DFT results

Formula	Case	Functional	Remark	Result
amorphous In-Ga oxide (In:Ga = 3:1)	O atom (of those within 4 Å) whose 1s level changes most at interstitial H (charge -1)	HSE06 on r²SCAN geometries	such values missed their lab check; a learned potential made the glass; some sites aren't minima in HSE06; some sites include a lasting rearrangement of the glass; most sites probably have a lower form	size of the quadrupole coupling C_Q of ¹⁷O (mean over the 4 sites where it's bonded to 4 In) 2.86 MHz
amorphous In-Ga-Zn oxide (In:Ga:Zn = 1:3:6)	O atom (of those within 4 Å) whose 1s level changes most at an O vacancy (charge +2)	LAK on r²SCAN geometries	such values missed their lab check; a learned potential made the glass; some sites aren't minima in HSE06; some sites include a lasting rearrangement of the glass	size of the quadrupole coupling C_Q of ¹⁷O (mean over the 4 sites where it's bonded to 1 In, 1 Ga and 2 Zn) 2.61 MHz
amorphous InGaZnO4	hydroxyl's O at an O vacancy holding two H (charge +2)	LAK on r²SCAN geometries	such values missed their lab check; a learned potential made the glass; some sites aren't minima in HSE06; some sites include a lasting rearrangement of the glass	mean magnitude of the ¹⁷O quadrupolar coupling constant C_Q over 15 sites 5.63 MHz; unsigned ¹⁷O QCC (C_Q), min. over 15 sites 3.67 MHz; highest absolute value of C_Q(¹⁷O) across 15 sites 7.75 MHz; 1σ width of the distribution of oxygen-17 quadrupolar coupling (C_Q) magnitudes over 15 sites 0.99 MHz; average magnitude of C_Q = e²qQ/h for ¹⁷O over the 4 sites with a bonding environment of 1 In and 1 Ga 5.15 MHz; size of the quadrupole coupling C_Q of ¹⁷O (mean over the 3 sites where it's bonded to 1 In, 1 Ga and 1 Zn) 5.73 MHz
amorphous In-Ga-Zn oxide (In:Ga:Zn = 4:1:1)	O atom (of those within 4 Å) whose 1s level changes most at an O vacancy (charge +2)	HSE06 on r²SCAN geometries	such values missed their lab check; a learned potential made the glass; some sites include a lasting rearrangement of the glass	mean magnitude of the ¹⁷O quadrupolar coupling constant C_Q over 16 sites 4.28 MHz; unsigned ¹⁷O QCC (C_Q), min. over 16 sites 1.89 MHz; highest absolute value of C_Q(¹⁷O) across 16 sites 6.64 MHz; 1σ width of the distribution of oxygen-17 quadrupolar coupling (C_Q) magnitudes over 16 sites 1.39 MHz; average magnitude of C_Q = e²qQ/h for ¹⁷O over the 3 sites with a bonding environment of 2 In and 1 Ga 5.21 MHz; size of the quadrupole coupling C_Q of ¹⁷O (mean over the 3 sites where it's bonded to 2 In, 1 Ga and 1 Zn) 3.18 MHz
indium gallium oxide (amorphous, 1 In per 2 Ga)	O atom (of those within 4 Å) whose 1s level changes most at an O vacancy holding one H (charge +1)	LAK on r²SCAN geometries	such values missed their lab check; a learned potential made the glass; some sites include a lasting rearrangement of the glass	mean magnitude of the ¹⁷O quadrupolar coupling constant C_Q over 6 sites 5.12 MHz; unsigned ¹⁷O QCC (C_Q), min. over 6 sites 3.17 MHz; highest absolute value of C_Q(¹⁷O) across 6 sites 6.39 MHz; 1σ width of the distribution of oxygen-17 quadrupolar coupling (C_Q) magnitudes over 6 sites 1.12 MHz
amorphous In2O3	O atom (of those within 4 Å) whose 1s level changes most at interstitial H (charge -1)	LAK on r²SCAN geometries	such values missed their lab check; a learned potential made the glass; some sites include a lasting rearrangement of the glass; most sites probably have a lower form	mean magnitude of the ¹⁷O quadrupolar coupling constant C_Q over 16 sites 2.99 MHz; unsigned ¹⁷O QCC (C_Q), min. over 16 sites 1.51 MHz; highest absolute value of C_Q(¹⁷O) across 16 sites 4.36 MHz; 1σ width of the distribution of oxygen-17 quadrupolar coupling (C_Q) magnitudes over 16 sites 1.00 MHz; size of the quadrupole coupling C_Q of ¹⁷O (mean over the 6 sites where it's bonded to 3 In) 4.05 MHz; size of the quadrupole coupling C_Q of ¹⁷O (mean over the 10 sites where it's bonded to 4 In) 2.35 MHz
indium zinc oxide (amorphous, 1 In per 3 Zn)	hydroxyl's O at interstitial H (charge -1; with two electrons trapped on metals)	DFT (r2SCAN)	such values missed their lab check; a learned potential made the glass; most sites may ionize in a larger cell; some sites include a lasting rearrangement of the glass; most sites are probably less stable than at charge +1	mean magnitude of the ¹⁷O quadrupolar coupling constant C_Q over 16 sites 4.81 MHz; unsigned ¹⁷O QCC (C_Q), min. over 16 sites 1.89 MHz; highest absolute value of C_Q(¹⁷O) across 16 sites 6.78 MHz; 1σ width of the distribution of oxygen-17 quadrupolar coupling (C_Q) magnitudes over 16 sites 1.34 MHz; average magnitude of C_Q = e²qQ/h for ¹⁷O over the 8 sites with a bonding environment of 1 In and 2 Zn 4.71 MHz; size of the quadrupole coupling C_Q of ¹⁷O (mean over the 3 sites where it's bonded to 3 Zn) 4.48 MHz
a-In–Ga–Zn–O with cation ratio In:Ga:Zn = 10:1:1	O atom (of those within 4 Å) whose 1s level changes most at an O vacancy holding two H (charge 0)	HSE06 on r²SCAN geometries	such values missed their lab check; a learned potential made the glass	mean magnitude of the ¹⁷O quadrupolar coupling constant C_Q over 4 sites 3.65 MHz; unsigned ¹⁷O QCC (C_Q), min. over 4 sites 2.05 MHz; highest absolute value of C_Q(¹⁷O) across 4 sites 6.52 MHz; 1σ width of the distribution of oxygen-17 quadrupolar coupling (C_Q) magnitudes over 4 sites 2.10 MHz
a-In–Ga–Zn–O with cation ratio In:Ga:Zn = 1:1:4	hydroxyl's O at interstitial H (charge -1; with two electrons trapped on metals)	DFT (r2SCAN)	such values missed their lab check; a learned potential made the glass; most sites may ionize in a larger cell; some sites aren't minima in HSE06; some sites include a lasting rearrangement of the glass; most sites are probably less stable than at charge +1	mean magnitude of the ¹⁷O quadrupolar coupling constant C_Q over 16 sites 5.33 MHz; unsigned ¹⁷O QCC (C_Q), min. over 16 sites 3.46 MHz; highest absolute value of C_Q(¹⁷O) across 16 sites 6.74 MHz; 1σ width of the distribution of oxygen-17 quadrupolar coupling (C_Q) magnitudes over 16 sites 0.88 MHz